First-principles data

When a Sc dopant on a Ta site (Sc_Ta) (next to 12 Co) in monoclinic Ta3RhCo8 in #10 (1 in 6) is calculated with DFT-r2SCAN (remark: doubtful: the average over energy may be far from the value at the Fermi level itself, and can even change the other way), the electronic density of states near the Fermi level (within about 0.4 eV) is 0.901 states/eV per atom. When an Al dopant on a Cd site (Al_Cd) in monoclinic Cd2SnBr6 in #12 (1 in 8) is calculated with DFT (LDA) (remark: doubtful: it includes the strain energy of another functional's geometry), the ΔE_sub is 0.7 eV. When I substituting for Te (6-fold site) in a sheet of GdTe3 (1 in 24) is calculated with DFT-r2SCAN (remark: doubtful), the spin polarization around the Fermi energy is 2.08 %. We ran DFT-PBEsol on a Sc dopant on a Co site (Sc_Co) in tetragonal CoSn2 in #140 (1 in 8) and found that its ΔE_sub is -0.3 eV. We ran SOGGA on a neutral S-on-Hg antisite defect (S_Hg) (site 3 of 3) in trigonal CdHg3Zn2S6 in #156 (36-atom cell, from the pure elements) (remark: doubtful: it includes the strain energy of another functional's geometry) and found that its defect formation energy is 2.1 eV. When ZrTi6N7 in I4/mmm is calculated with optB88-vdW, the electronic density of states near the Fermi level (within about 0.4 eV) is 0.437 states/eV per atom. When RuCo6 in R-3 is calculated with DFT-HSE06, the electronic density of states near the Fermi level (within about 0.2 eV) is 0.408 states/eV per atom, the spin polarization around the Fermi energy is -57.00 % and the largest single-site spin moment (m_max) is 2.019 μB. We ran HISS on a tetragonal ordered ZnSn0.5Si0.5As2(100) slab in #121 (14.2 Å film) and found that its electron affinity (EA) is 4.8 eV. When a Sc dopant on a Ta site (Sc_Ta) in monoclinic TaTe4 in #15 (1 in 6) is calculated with DFT-r2SCAN, the computed energy gap between occupied and unoccupied states is 0.000 eV. We ran r2SCAN+rVV10 on an orthorhombic VSnS4(110) slab in #74 (9.8 Å film) and found that its electronic density of states near the Fermi level (within about 0.2 eV) is 0.212 states/eV per atom and its largest single-site spin moment (m_max) is 1.385 μB. When W4S6TeSe in Pm is calculated with r2SCAN+D3(BJ), the atomic volume is 19 A^3/atom. When a neutral vacant In site (Va_In) (site 2 of 4) in triclinic ordered In0.5Ga0.5Se0.875Te0.125 in #1 (32-atom cell, from the pure elements) is calculated with HSE06+D3(BJ) (remark: doubtful: it includes the strain energy of another functional's geometry), the defect formation energy is 3.4 eV. When a Mn dopant on a Ru site (Mn_Ru) in B2 TiRu (1 in 16) is calculated with AM05 (remark: doubtful: it includes the strain energy of another functional's geometry), the ΔE_sub is 0.7 eV. When a Zn dopant on a Cu site (Zn_Cu) (site 2 of 2) in orthorhombic Rb2Cu2TiTe4 in #21 (1 in 8) is calculated with PBEsol+DMFT, the maximum dynamically screened moment of a d shell in the paramagnetic state is 0.637 μB and the maximum short-time (τ = 0) d-shell moment is 1.620 μB. We ran DFT-PBEsol on monoclinic Cs2Cd2SnTe4 in #12 and found that its isotropic aggregate VS is 1.477 km s⁻¹ and its θD from the mean sound velocity is 146.9 K. We ran TASK on a 2D sheet of monoclinic ZrVS2Se2 in #10 (2 layers) and found that its electronic density of states near the Fermi level (within about 0.2 eV) is 0.345 states/eV per atom, its spin polarization around the Fermi energy is 83.04 % and its largest single-site spin moment (m_max) is 1.545 μB.